Formula, Symmetry, System, Theory, Lowest Γ-point phonon frequency excluding acoustic modes (imaginary reported as negative) [cm-1]
SnNI, "P4/nmm, no. 129", cell parameters taken from CeNI, r2SCAN+D3(BJ), -71.25